{"compound": "La5NiTe2", "space_group": "Pbam", "system": "(010) surface, 18.8 Å film", "method": "DFT-PBEsol", "DOS near EF (about ±0.2 eV) [states/eV per atom]": 1.339}
{"compound": "KZrSe2F (010)", "space_group": "P21/m", "system": "7.7 Å thin film", "method": "HISS", "electron affinity (EA) [eV]": 2.99}
{"compound": "Ba3Ga2Si2", "space_group": "Immm", "method": "DFT (r2SCAN)", "cell parameter a [Å]": 4.266, "lattice constant b [Å]": 5.078, "unit-cell parameter c [Å]": 19.77}
{"compound": "Cu4As (101)", "space_group": "I4/m", "system": "9.3 Å thin film", "method": "DFT-PBEsol", "E_surf [J m-2]": 1.30}
{"compound": "GaAl5P2As4", "space_group": "P3m1", "system": "neutral Al-on-P antisite defect (next to 4 Al), pure-element reservoirs, 48-atom supercell", "method": "PET-OMat-S (machine-learned potential)", "energy of formation [eV]": 3.71}
{"compound": "Ni2ZnSnPb3", "space_group": "Cm", "method": "MACE-MPA-0 (machine-learned potential)", "mean atomic volume [Å³/atom]": 22.2}
{"compound": "YRhAu2", "space_group": "P4/mmm", "system": "Sr substitutional on Y, 1-in-8 replacement", "method": "HISS", "remark": "doubtful", "DOS near EF (about ±0.4 eV) [states/eV per atom]": 0.098}
{"compound": "La3YPtCu3", "space_group": "Pmm2", "method": "DFT-PBEsol", "DOS near EF (about ±0.4 eV) [states/eV per atom]": 0.888, "polycrystalline shear modulus in the Voigt-Reuss-Hill approximation [GPa]": 16.56, "Hill-averaged Young's modulus [GPa]": 45.56, "highest zone-center phonon frequency of the computed cell [cm-1]": 156.2, "ΔE_mix vs. Pmm2 Y4PtCu3 and Pmm2 La4PtCu3 [meV per atom]": 5.023, "ν (Hill average)": 0.375}
{"compound": "Sc3Ti5N8", "space_group": "R-3m", "system": "neutral vacant N site (next to 3 Sc and 3 Ti), pure-element reservoirs, 32-atom supercell", "method": "DFT (r2SCAN)", "energy of formation [eV]": 3.96}
{"compound": "Sr2CaNi7B2", "space_group": "C2/m", "system": "Cu substitutional on Ni (6-fold site), 1-in-21 replacement", "method": "hybrid DFT (HSE06)", "remark": "doubtful: it includes the strain energy of another functional's geometry", "substitution energy [eV]": -0.01}
{"compound": "HfTiC2", "system": "(100) film, about 10 Å thick ({110} on the underlying cubic axes), with Mo for the outermost Ti", "method": "HISS", "electron work function [eV]": 4.07}
{"compound": "CaZrGeO5", "space_group": "P-1", "system": "Ta substitutional on Zr (site 2 of 2), 1-in-4 replacement", "method": "DFT (r2SCAN)", "cell parameter a [Å]": 5.551, "lattice constant b [Å]": 5.838, "unit-cell parameter c [Å]": 7.441, "doped-site bond distance d_avg, averaged over the 6 nearest neighbours [Å]": 2.015, "volume change per atom [%]": -0.632}
{"compound": "Ti3TaC2", "space_group": "P63/mmc", "system": "F substituting for C, 1 in 16", "method": "DFT (r2SCAN)", "cell parameter a [Å]": 3.027, "unit-cell parameter c [Å]": 19.62, "doped-site bond distance d_avg, averaged over the 6 nearest neighbours [Å]": 2.244, "volume change per atom [%]": 0.051}
{"compound": "FePd9Sn2", "space_group": "P4/mmm", "system": "neutral interstitial O, pure-element reservoirs, 24-atom supercell", "method": "DFT (r2SCAN)", "remark": "doubtful: it includes the strain energy of another functional's geometry", "energy of formation [eV]": 1.53}
{"compound": "LaIrCoSi2", "space_group": "I-4m2", "system": "neutral Co vacancy, 25-atom cell", "method": "HSEsol", "DOS near EF (about ±0.4 eV) [states/eV per atom]": 0.313}
{"compound": "YRu2CP (100)", "space_group": "Cmcm", "system": "7.5 Å thin film", "method": "DFT-PBEsol", "E_surf [J m-2]": 2.31}
{"compound": "Ti2Sn", "space_group": "P63/mmc", "method": "PBEsol+DMFT", "largest local d moment surviving at long times in the paramagnet [μ_B]": 0.220, "largest unscreened (instantaneous) d-shell local moment [μ_B]": 1.694}
{"compound": "Be2Ru (10-10)", "space_group": "P63/mmc", "system": "7.5 Å thin film", "method": "DFT-PBEsol", "electron work function [eV]": 4.72}
{"compound": "Mg3CuAl3Ge2", "space_group": "P31m", "system": "neutral vacant Al site, 27 atoms per supercell", "method": "DFT-PBEsol", "DOS near EF (about ±0.4 eV) [states/eV per atom]": 0.282}
{"compound": "silicon(IV) oxide", "space_group": "C2/c", "system": "Cu substitutional on Si (site 1 of 2), 1-in-12 replacement", "method": "r2SCAN+D3(BJ)", "net spin magnetisation per cell [μ_B]": 3, "maximum site-projected spin moment [μ_B]": 1.140}
{"compound": "La2CoPtGe4 (110)", "space_group": "Amm2", "system": "4.6 Å thin film", "method": "hybrid DFT (HSE06)", "electron work function [eV]": 3.66}
{"compound": "NbWS3Te", "space_group": "Pmm2", "system": "Fe substitutional on W (6-fold site), 12.5% Fe doping", "method": "HISS", "DOS near EF (about ±0.4 eV) [states/eV per atom]": 0.199}
{"compound": "Ba6S5Te", "space_group": "C2/m", "system": "P substitutional on Te, 1-in-4 replacement", "method": "hybrid DFT (HSE06)", "cell parameter a [Å]": 7.979, "lattice constant b [Å]": 13.81, "unit-cell parameter c [Å]": 7.935, "doped-site bond distance d_avg, averaged over the 6 nearest neighbours [Å]": 3.291, "volume change per atom [%]": -0.872}
{"compound": "Rb4IrO4 (100)", "space_group": "I4/m", "system": "8.2 Å thin film", "method": "HISS", "remark": "not the ground state", "net magnetic moment μ [μB per atom]": 0.33}
{"compound": "YAg2Si2", "space_group": "I4/mmm", "system": "Sr substitutional on Y, 1-in-5 replacement", "method": "MS1", "DOS near EF (about ±0.4 eV) [states/eV per atom]": 0.226}
{"compound": "ordered In0.625Al0.375As", "space_group": "Pm", "system": "neutral In-on-As antisite defect (site 3 of 8), pure-element reservoirs, 32-atom supercell", "method": "PET-OMat-S (machine-learned potential)", "energy of formation [eV]": 2.29}
{"compound": "AgCd2GaSe4", "space_group": "Cm", "system": "(010) surface, 6.3 Å film", "method": "HSE03", "remark": "doubtful: it includes the strain energy of another functional's geometry", "E_surf [J m-2]": 0.25}
{"compound": "K2Ag2GeS4 (001)", "space_group": "Fddd", "system": "5.2 Å thin film", "method": "HSE12s", "electron affinity (EA) [eV]": 2.19}
{"compound": "Zn2MnPN4", "space_group": "Fmm2", "system": "Si substitutional on P, 1-in-4 replacement", "method": "hybrid DFT (HSE06)", "theoretical widest band gap in the vicinity of the Fermi level [eV]": 0.983, "theoretical energy gap between occupied and unoccupied states [eV]": 0.000}
{"compound": "In3GaAl2As2Sb4", "space_group": "P1", "method": "hybrid DFT (HSE06)", "theoretical band-gap energy [eV]": 0.85}
{"compound": "La2Ir4CuAs3", "space_group": "P-4m2", "system": "neutral As interstitial, 30-atom cell", "method": "r2SCAN+D3(BJ)", "DOS near EF (about ±0.4 eV) [states/eV per atom]": 0.499}
{"compound": "CsAgS3", "space_group": "C2/c", "system": "Sb substitutional on S (6-fold site), 1-in-24 replacement", "method": "OFR2", "remark": "doubtful", "theoretical widest band gap in the vicinity of the Fermi level [eV]": 0.621}